First-principles data

formula  case  method  remark  result
transfer of one hydrogen atom from CH3OH* to the surface, leaving CH2OH*, on Ru(0001) initially covered with 1.9 EtCp groups/nm²  1.59 nm² cell  RPBE//rev-vdW-DF2  -  activation energy from the adsorbed reactant 1.27 eV; reverse activation energy relative to the separately adsorbed products 0.95 eV
Al(CH3)3F* dissociation to Al(CH3)3* + F* at the (321) surface of molybdenum  -  optB88-vdW//rev-vdW-DF2  the same calculation in rev-vdW-DF2 missed its lab check; a bond is so stretched that an adsorbate may be little more than its pieces; only an estimate, as no saddle converged  activation energy from the adsorbed reactant 0.36 eV
SiH3F* dissociation to SiH2F* and H* on C54-phase TiSi2(131) with mixed Si/Ti termination (indexed with a < b < c)  -  RPBE//rev-vdW-DF2  -  activation energy from the adsorbed reactant 0.10 eV; apparent activation barrier, referenced to the gas-phase reactant -0.53 eV
reaction RhCp(CO)2* → Rh(CO)2* + (Cp)* on Rh(111) precovered with 12.7 H per nm²  1.57 nm² cell  optB88-vdW//rev-vdW-DF2  the same calculation in rev-vdW-DF2 missed its lab check on clean surfaces' barriers; DFT didn't follow the whole path  activation energy from the adsorbed reactant 0.62 eV; apparent activation barrier, referenced to the gas-phase reactant -1.96 eV
reaction AlH2(acac)* → AlH(acac)* + H* on Ir(111)  acac: acetylacetonate  optB88-vdW//rev-vdW-DF2  the same calculation in rev-vdW-DF2 missed its lab check; a bond is so stretched that an adsorbate may be little more than its pieces  activation energy from the adsorbed reactant 0.08 eV